Calculations on Be-substituted Pbca ZrO2 (antipolar orthorhombic), Be/(all cations) = 6.25%, compensating O vacancy site fraction = 3.12% (fully relaxed Zr30Be2O62 supercell, one special quasi-random structure) with HSE06 on r²SCAN+rVV10 geometries (remark: not checked against measurements) yield a ΔE relative to the polar Pca2_1 phase of 4.7 meV per formula unit.